Computed values

With r2SCAN, we obtain for SnZn2Sc3 (Cmmm) a ρ × λ (worst axis) of 45.2 ×10⁻¹⁶ Ω m².
With r2SCAN, we obtain for FeAl3 (iron trialuminide) (Cmcm) a ρ × λ (worst axis) of 41.2 ×10⁻¹⁶ Ω m².
With r2SCAN, we obtain for CuZr2Mg (P4mm) a ρ × λ (worst axis) of 20.6 ×10⁻¹⁶ Ω m².
Calculations on Hf4ScSe8 (R-3m) with r2SCAN yield a ρ × λ (worst axis) of 49.5 ×10⁻¹⁶ Ω m².
With r2SCAN, we obtain for Y2MnPt3Ge4 (P-4m2) a ρ × λ (worst axis) of 30.7 ×10⁻¹⁶ Ω m².
Calculations on Pt3Pd2Nb (P21/m) with r2SCAN yield a ρ × λ (worst axis) of 16.4 ×10⁻¹⁶ Ω m².
With r2SCAN, we obtain for MgPdPt4As (P4/mmm) a ρ × λ (worst axis) of 18.3 ×10⁻¹⁶ Ω m².
Calculations on Al2Ga4Sr (Immm) with r2SCAN yield a ρ × λ (worst axis) of 47.6 ×10⁻¹⁶ Ω m².
Calculations on Zn5Ba (Cmcm) with r2SCAN yield a ρ × λ (worst axis) of 25.8 ×10⁻¹⁶ Ω m².
Calculations on In3Pd2 (P-3m1) with r2SCAN yield a ρ × λ (worst axis) of 19.9 ×10⁻¹⁶ Ω m².
Calculations on Np2ThCs3Se6 (C2/m) with r2SCAN+rVV10 yield a ρ × λ (worst axis) of 109 ×10⁻¹⁶ Ω m² and a degree of spin polarization of the current of 50 %.
With r2SCAN, we obtain for Al2Rh3Sr (P6/mmm) a ρ × λ (worst axis) of 25.4 ×10⁻¹⁶ Ω m².
Calculations on ScAl3 (R-3m) with r2SCAN yield a ρ × λ (worst axis) of 22.6 ×10⁻¹⁶ Ω m².
Calculations on AlTh (Cmcm) with r2SCAN yield a ρ × λ (worst axis) of 44.8 ×10⁻¹⁶ Ω m².
Calculations on UGe2 (uranium digermanide) (Cmmm) with r2SCAN yield a ρ × λ (worst axis) of 32.2 ×10⁻¹⁶ Ω m².
With r2SCAN, we obtain for In3CuMg6 (P21/m) a ρ × λ (worst axis) of 19.3 ×10⁻¹⁶ Ω m².
Calculations on CaMg3In2 (C2/m) with r2SCAN yield a ρ × λ (worst axis) of 35.2 ×10⁻¹⁶ Ω m².
Calculations on Hg3Er (P63/mmc) with r2SCAN yield a ρ × λ (worst axis) of 14.6 ×10⁻¹⁶ Ω m².
With r2SCAN, we obtain for ZnCo2Hf (P4/mmm) a ρ × λ (worst axis) of 96.0 ×10⁻¹⁶ Ω m².
With r2SCAN, we obtain for CuIrRh3 (P-1) a ρ × λ (worst axis) of 11.3 ×10⁻¹⁶ Ω m².
With r2SCAN, we obtain for IrNi2Se4 (Imma) a ρ × λ (worst axis) of 31.1 ×10⁻¹⁶ Ω m² and a degree of spin polarization of the current of -24 %.
With r2SCAN, we obtain for Ga4Pd2NiCa (R-3m) a ρ × λ (worst axis) of 34.9 ×10⁻¹⁶ Ω m².
Calculations on In5Zn (C2/m) with r2SCAN yield a ρ × λ (worst axis) of 8.81 ×10⁻¹⁶ Ω m².
Calculations on Li6CuF12 (R-3) with r2SCAN yield a ρ × λ (worst axis) of 105 ×10⁻¹⁶ Ω m² and a degree of spin polarization of the current of -100 %.